crystal & symmetry & method & result \\
\hline
AcAs2O6Cl & C2/c & r²SCAN & mean Bader basin volume (Ac) 23.4 Å³; mean Bader basin volume (As) 8.2 Å³; mean Bader basin volume (O) 19.1 Å³; mean Bader basin volume (Cl) 30.5 Å³ \\
intermetallic PtAu$_{14}$Sn & Amm2, orthorhombic & r²SCAN & mean Bader basin volume (Pt) 18.4 Å³; mean Bader basin volume (Au) 17.7 Å³; mean Bader basin volume (Sn) 15.9 Å³ \\
BaGe$_{4}$O$_{9}$ & P321, trigonal & r²SCAN & mean Bader basin volume (Ba) 25.5 Å³; mean Bader basin volume (Ge) 7.1 Å³; mean Bader basin volume (O) 14.7 Å³ \\
Ca2CuAuSb2 & Pm & r²SCAN & mean Bader basin volume (Ca) 13.7 Å³; mean Bader basin volume (Cu) 18.7 Å³; mean Bader basin volume (Au) 27.9 Å³; mean Bader basin volume (Sb) 36.2 Å³ \\
barium strontium zinc selenide (BaSrZnSe$_{3}$) & Pnma, orthorhombic & r2SCAN+rVV10 & mean Bader basin volume (Ba) 26.6 Å³; mean Bader basin volume (Sr) 19.8 Å³; mean Bader basin volume (Zn) 14.4 Å³; mean Bader basin volume (Se) 35.9 Å³ \\
Na2Ni3O5 & P-1 & r2SCAN+U & mean Bader basin volume (Na) 7.0 Å³; mean Bader basin volume (Ni) 8.3 Å³; mean Bader basin volume (O) 11.4 Å³ \\
holmium titanium silicide (Ho$_{2}$Ti$_{3}$Si$_{4}$) & P4$_{1}$2$_{1}$2, tetragonal & r²SCAN & mean Bader basin volume (Ho) 15.9 Å³; mean Bader basin volume (Ti) 11.5 Å³; mean Bader basin volume (Si) 23.2 Å³ \\
calcium molybdenum oxide (CaMo$_{2}$O$_{4}$) & Cm, monoclinic & r2SCAN+U & mean Bader basin volume (Ca) 11.8 Å³; mean Bader basin volume (Mo) 12.7 Å³; mean Bader basin volume (O) 13.0 Å³ \\
thallium silver uranium sulfide (Tl$_{2}$AgU$_{2}$S$_{6}$) & C2/m, monoclinic & r2SCAN+rVV10 & mean Bader basin volume (Tl) 30.8 Å³; mean Bader basin volume (Ag) 20.3 Å³; mean Bader basin volume (U) 18.8 Å³; mean Bader basin volume (S) 28.9 Å³ \\
LaScIn2 & Fm-3m & r²SCAN & mean Bader basin volume (La) 24.5 Å³; mean Bader basin volume (Sc) 15.1 Å³; mean Bader basin volume (In) 33.8 Å³ \\
Ca2 Pa1 S6 Sc1 & P2$_1$/c & r²SCAN & mean Bader basin volume (Ca) 13.9 Å³; mean Bader basin volume (Sc) 10.1 Å³; mean Bader basin volume (Pa) 18.4 Å³; mean Bader basin volume (S) 29.5 Å³ \\
Ta5Mo4Zn & P4/mmm & r²SCAN & mean Bader basin volume (Ta) 15.7 Å³; mean Bader basin volume (Mo) 17.8 Å³; mean Bader basin volume (Zn) 15.1 Å³ \\
intermetallic Sc$_{5}$RuIn$_{4}$ & P4/mmm, tetragonal & r²SCAN & mean Bader basin volume (Sc) 12.9 Å³; mean Bader basin volume (Ru) 25.6 Å³; mean Bader basin volume (In) 30.5 Å³ \\
intermetallic Nb$_{14}$RuIr & Cmmm, orthorhombic & r²SCAN & mean Bader basin volume (Nb) 16.8 Å³; mean Bader basin volume (Ru) 19.9 Å³; mean Bader basin volume (Ir) 22.5 Å³ \\
BC$_{9}$N$_{2}$Br$_{2}$Cl$_{5}$F$_{2}$ & P$\bar{1}$, triclinic & r2SCAN+rVV10 & mean Bader basin volume (B) 1.2 Å³; mean Bader basin volume (C) 8.7 Å³; mean Bader basin volume (N) 11.6 Å³; mean Bader basin volume (Br) 32.6 Å³; mean Bader basin volume (Cl) 27.8 Å³; mean Bader basin volume (F) 16.3 Å³ \\
Fe2NiCu & P4mm & r²SCAN & mean Bader basin volume (Fe) 11.5 Å³; mean Bader basin volume (Ni) 11.4 Å³; mean Bader basin volume (Cu) 11.5 Å³ \\
intermetallic Mg$_{3}$Au$_{12}$Ga & P4/mmm, tetragonal & r²SCAN & mean Bader basin volume (Mg) 5.6 Å³; mean Bader basin volume (Au) 20.5 Å³; mean Bader basin volume (Ga) 13.3 Å³ \\
potassium sodium copper oxide (KNa$_{2}$CuO$_{2}$) & I4mm, tetragonal & r²SCAN & mean Bader basin volume (K) 21.2 Å³; mean Bader basin volume (Na) 9.0 Å³; mean Bader basin volume (Cu) 22.3 Å³; mean Bader basin volume (O) 19.5 Å³ \\
C$_{9}$H$_{13}$NO$_{4}$ & P2$_{1}$, monoclinic & r2SCAN+rVV10 & mean Bader basin volume (C) 8.7 Å³; mean Bader basin volume (H) 6.4 Å³; mean Bader basin volume (O) 13.8 Å³; mean Bader basin volume (N) 16.1 Å³ \\
radium scandium tungsten oxide (Ra$_{2}$ScWO$_{6}$) & R$\bar{3}$m, rhombohedral & r2SCAN+U & mean Bader basin volume (Ra) 23.7 Å³; mean Bader basin volume (Sc) 8.6 Å³; mean Bader basin volume (W) 9.6 Å³; mean Bader basin volume (O) 12.9 Å³ \\
intermetallic Y$_{2}$TaPt$_{4}$Ga$_{3}$ & P$\bar{4}$m2, tetragonal & r²SCAN & mean Bader basin volume (Y) 15.5 Å³; mean Bader basin volume (Ta) 15.4 Å³; mean Bader basin volume (Pt) 24.4 Å³; mean Bader basin volume (Ga) 14.2 Å³ \\
La$_{2}$RhIrP$_{2}$O$_{2}$ & P$\bar{4}$m2, tetragonal & r²SCAN & mean Bader basin volume (La) 19.2 Å³; mean Bader basin volume (Rh) 16.8 Å³; mean Bader basin volume (Ir) 19.6 Å³; mean Bader basin volume (P) 19.1 Å³; mean Bader basin volume (O) 13.2 Å³ \\
Cd$_{3}$V$_{4}$(PO$_{4}$)$_{6}$ & P$\bar{1}$, triclinic & r2SCAN+U & mean Bader basin volume (Cd) 14.4 Å³; mean Bader basin volume (V) 8.2 Å³; mean Bader basin volume (P) 2.7 Å³; mean Bader basin volume (O) 14.2 Å³ \\
intermetallic LaPd$_{15}$Bi$_{4}$ & P4/mmm, tetragonal & r²SCAN & mean Bader basin volume (La) 17.9 Å³; mean Bader basin volume (Pd) 17.1 Å³; mean Bader basin volume (Bi) 19.0 Å³ \\
cerium uranium nitride (Ce$_{3}$UN$_{6}$) & R$\bar{3}$, rhombohedral & r²SCAN & mean Bader basin volume (Ce) 17.6 Å³; mean Bader basin volume (U) 15.3 Å³; mean Bader basin volume (N) 15.5 Å³ \\
GeSeCl$_{2}$ & Pnna, orthorhombic & r2SCAN+rVV10 & mean Bader basin volume (Ge) 13.2 Å³; mean Bader basin volume (Se) 33.3 Å³; mean Bader basin volume (Cl) 33.4 Å³ \\
C$_{4}$H$_{7}$CdN$_{3}$O$_{6}$S & P$\bar{1}$, triclinic & r2SCAN+rVV10 & mean Bader basin volume (Cd) 14.7 Å³; mean Bader basin volume (C) 6.1 Å³; mean Bader basin volume (O) 16.2 Å³; mean Bader basin volume (N) 13.7 Å³; mean Bader basin volume (H) 2.5 Å³; mean Bader basin volume (S) 29.4 Å³ \\
C$_{8}$H$_{14}$N$_{4}$S & P$\bar{1}$, triclinic & r2SCAN+rVV10 & mean Bader basin volume (C) 8.5 Å³; mean Bader basin volume (H) 6.3 Å³; mean Bader basin volume (N) 12.9 Å³; mean Bader basin volume (S) 30.5 Å³ \\
cesium lithium tin bromide (CsLi$_{3}$Sn$_{4}$Br$_{12}$) & Im$\bar{3}$, cubic & r2SCAN+rVV10 & mean Bader basin volume (Cs) 39.2 Å³; mean Bader basin volume (Li) 4.7 Å³; mean Bader basin volume (Sn) 23.0 Å³; mean Bader basin volume (Br) 40.9 Å³ \\
barium indium selenide (Ba$_{2}$InSe$_{4}$) & P2$_{1}$/m, monoclinic & r2SCAN+rVV10 & mean Bader basin volume (Ba) 27.2 Å³; mean Bader basin volume (In) 19.1 Å³; mean Bader basin volume (Se) 36.0 Å³ \\
C$_{10}$H$_{20}$CuN$_{2}$O$_{6}$ & P2$_{1}$/c, monoclinic & r2SCAN+rVV10 & mean Bader basin volume (N) 12.4 Å³; mean Bader basin volume (H) 5.9 Å³; mean Bader basin volume (Cu) 9.9 Å³; mean Bader basin volume (C) 7.2 Å³; mean Bader basin volume (O) 16.0 Å³ \\
lithium radium aluminum sulfide (LiRa$_{2}$AlS$_{4}$) & P2$_{1}$/m, monoclinic & r2SCAN+rVV10 & mean Bader basin volume (Li) 3.7 Å³; mean Bader basin volume (Ra) 30.2 Å³; mean Bader basin volume (Al) 5.1 Å³; mean Bader basin volume (S) 34.6 Å³ \\